Computed values

HSE gives the (010) surface of Co2Pt4CuAl in Cm (6.8 Å film) a calculated bandgap energy of 0.00 eV.
HISS gives the (112̄0) face of Br₆Cs₂HgSn in R3̄ (d_slab = 12.0 Å) an electron affinity of 4.23 eV.